Calculated properties

According to r²SCAN, AlMo3Zr2 (No. 194) has a bulk modulus of 173 GPa. At the r²SCAN+rVV10 level, Al2InSb3 (No. 36) shows a bulk modulus of 53 GPa. At the r²SCAN level, RaTl4Se7 (No. 31) shows a bulk modulus of 20 GPa. At the r²SCAN+U level, VBa3O5 (No. 140) shows a bulk modulus of 77 GPa.